We ran AM05 on SrNiGaGe2 (space group I4mm) and found that its formation enthalpy is -0.50 eV atom⁻¹.
When V3CrRu4 (space group Im-3m) is calculated with PBEsol, the νH is 0.331, the longitudinal wave speed cL in a polycrystal is 6.455 km/s, the polycrystalline transverse sound velocity is 3.248 km/s and the Debye temperature from elastic constants is 460.2 K.